[DFT-r2SCAN] hexagonal MgTiVN3 (P6_3mc): heat of formation = -1.47 eV/atom
[r2SCAN+rVV10 with independent particles and HSE06's gap] trigonal RbErMgBr6 (P312), gap: HSE06, wavelength: 589, thickness: 500: polarization anisotropy of the absorption onset = 0.09 eV, linear absorption coefficient at a wavelength of 589 nm = 0.00 per μm, maximum theoretical power conversion efficiency (PCE) of a solar absorber layer 500 nm thick = 0.0 %, high-frequency dielectric constant ε∞ in the independent-particle approximation = 2.91, reciprocal dispersive power = 31.6
[DFT-r2SCAN] orthorhombic Hf4ZrN6 (Cmcm): photon-energy span of the hyperbolic band = 0.28 eV, chroma C* = 10, CIELAB lightness = 49, redness (a*) = 10, CIELAB yellow-blue coordinate b* = -2, minimum principal-axis plasma energy ħω_p,min = 2.60 eV
[r2SCAN+rVV10] monoclinic Hg3As4O8 (P2_1/c): calculated direct band gap = 2.59 eV